Calculations on Co3IrC (Pm-3m) with DFT (PBE) (remark: doubtful: the cell and its end members may not have kept one structure) yield an energy of mixing ΔE_mix (reference states: Co4C and Ir4C, both in space group Pm-3m) of -32.74 meV atom⁻¹.
Calculations on Hf3GeSi2N8 (Pm) with MACE-MPA-0 (machine-learned potential) yield a formation energy per atom of -1.08 eV per atom.
Calculations on a (100) surface slab of silicon dioxide (about 8 Å thick, with Se for the outermost O) with PBE+D3(BJ) yield a workfunction of 3.62 eV.
With DFT (PBEsol), we obtain for the (010) surface of Hg2ZnSTe2 (Imm2) (8.8 Å film) a VBM depth below vacuum of 4.87 eV.
With SevenNet-0 (machine-learned potential), we obtain for In3Ag (I4/mmm) a formation energy per atom of 0.04 eV per atom.
With PW91, we obtain for Cd2SSe (R-3m) (remark: doubtful) a density of states within about 0.2 eV of the Fermi energy of 0.102 states/eV per atom.
Calculations on ScRuP (P-62m) with DFT (PBE) yield a unit cell dimension a of 6.561 Å, a c lattice constant of 3.633 Å, a mass density of 6.511 g/cc, a mean NN distance of 2.534 Å and a mean bond length at the Sc site for 11-fold coordination of 2.830 Å.
With DFT (PBE), we obtain for Al3GaBAs5 (R3m) (remark: doubtful: the gap is so narrow that the bands may be crossed or inverted) a computed energy gap of 0.09 eV.
With DFT (PBEsol), we obtain for the lanthanum diantimonide (110) surface (Cmce) (9.0 Å film) (remark: doubtful: it includes the strain energy of another functional's geometry) a surface energy of 0.94 J m⁻².
Calculations on the ordered Sn0.5Ge0.5 (10-10) surface (P63mc) (11.1 Å film, hydrogen-capped) with DFT (LDA) yield a VBM depth below vacuum of 4.47 eV.
Calculations on MnFeNi2 (I-4m2) with PET-OMat-S (machine-learned potential) (remark: without LO-TO splitting) yield an ω_max(Γ) of 264 cm^-1.
With r²SCAN+D3(BJ), we obtain for 1T-tin(IV) selenide (P-3m1) a direction-averaged hole mass mh (harmonic mean) of 0.925 m_0.